Calculated properties

| crystal | symmetry | functional | result |
|---|---|---|---|
| Cr1 Mo1 Nb1 O6 | C2/c, #15 | r²SCAN+U | mean Bader basin volume (Cr) 7.6 Å³; mean Bader basin volume (Nb) 8.8 Å³; mean Bader basin volume (Mo) 10.7 Å³; mean Bader basin volume (O) 11.9 Å³ |
| Ca4 N2 Sn3 Sr3 | Cmmm, #65 | r2SCAN | mean Bader basin volume (Sr) 20.1 Å³; mean Bader basin volume (Ca) 15.5 Å³; mean Bader basin volume (Sn) 50.0 Å³; mean Bader basin volume (N) 20.7 Å³ |
| As1 Pd1 Sc1 | P6₃mc, #186 | r2SCAN | mean Bader basin volume (Sc) 11.1 Å³; mean Bader basin volume (Pd) 20.2 Å³; mean Bader basin volume (As) 21.8 Å³ |
| S1 Sr4 Te3 | P2/c, #13 | r²SCAN+rVV10 | mean Bader basin volume (Sr) 20.3 Å³; mean Bader basin volume (Te) 51.6 Å³; mean Bader basin volume (S) 40.2 Å³ |
| hexagonal Laves phase FeBe₂ | - | r2SCAN | mean Bader basin volume (Fe) 13.4 Å³; mean Bader basin volume (Be) 2.8 Å³ |
| Cs3CoI5 | Pnma | r²SCAN+U+rVV10 | mean Bader basin volume (Cs) 40.4 Å³; mean Bader basin volume (Co) 14.9 Å³; mean Bader basin volume (I) 54.8 Å³ |
| Au1 La1 Pt1 Sn2 | P4/nmm, #129 | r2SCAN | mean Bader basin volume (La) 23.6 Å³; mean Bader basin volume (Pt) 26.6 Å³; mean Bader basin volume (Au) 25.1 Å³; mean Bader basin volume (Sn) 20.9 Å³ |
| Au2 Ca2 Mg1 | C2/m, #12 | r2SCAN | mean Bader basin volume (Ca) 15.6 Å³; mean Bader basin volume (Mg) 8.3 Å³; mean Bader basin volume (Au) 42.1 Å³ |
| Ba1 O8 Ru2 | C2/m, #12 | r2SCAN | mean Bader basin volume (Ba) 24.2 Å³; mean Bader basin volume (Ru) 11.4 Å³; mean Bader basin volume (O) 16.2 Å³ |
| AgUNbO6 | P-31c | r2SCAN | mean Bader basin volume (Ag) 18.9 Å³; mean Bader basin volume (U) 14.7 Å³; mean Bader basin volume (Nb) 9.3 Å³; mean Bader basin volume (O) 14.3 Å³ |
| CaHf(PO4)2 | Pnma | r2SCAN | mean Bader basin volume (Ca) 12.4 Å³; mean Bader basin volume (Hf) 9.8 Å³; mean Bader basin volume (P) 2.7 Å³; mean Bader basin volume (O) 15.5 Å³ |
| Fe3 Pd1 Ti4 | P4/mmm, #123 | r2SCAN | mean Bader basin volume (Ti) 10.2 Å³; mean Bader basin volume (Fe) 16.9 Å³; mean Bader basin volume (Pd) 20.9 Å³ |